- hydrogen-terminated silicon (100)-(2×1) with one hydrogen atom at each end of every dimer, band of the antisymmetric deformation of CH3 bonded to C (2 modes per cell) at the reacting site after the step Si-H* + Si(nPr)(OMe)3 → Si-Si(nPr)(OMe)2* + MeOH, cell area 1.2 nm²: r2SCAN+rVV10 (remark: the product may have lower forms) ω_harm (intensity-weighted mean) 1486 cm-1, harmonic frequency of the deuterated isotopologue (D replacing H) 1065 cm-1
- Q³ α-cristobalite SiO2(101) surface (4.9 SiOH nm⁻²), gain peak (mostly the symmetric C-H stretch of CH3 bonded to Si) in the infrared difference spectrum (after less before, reacting groups only, field normal to the surface, 20 cm-1 line width) of the step O-H* + SiMe3Cl → O-SiMe2Cl* + CH4, cell area 1.6 nm²: r2SCAN+rVV10 (remark: such values missed their lab check in r2SCAN+rVV10; the product may have lower forms) harmonic frequency 3014 cm-1
- beta-Si3N4 (space group P63/m), C–C complex (C_{Si}–C_{Si}), charge -4, C1 but nearly Cs symmetry, further mode above the host's phonon bands: the only one, largest on an N with 2 Si as neighbours: r²SCAN (remark: the structure may be metastable in r2SCAN; further local modes may be missing) harmonic vibrational frequency 1268 cm-1
- hydroxylated monoclinic HfO2(-111) slab carrying 2.3 bridging and 2.3 terminal OH groups per square nanometer, band of the skeletal bend at W bonded to five F and two O (mixed with the Hf-F stretch of F bonded to Hf and W; the highest in wavenumber of 3 such; one mode per cell) at the reacting site after the step O-H* + WF6 → O-WF5* + HF, cell area 1.3 nm²: rev-vdW-DF2 (remark: such values missed their lab check in r2SCAN+rVV10; the product may have lower forms) harmonic frequency 478 cm-1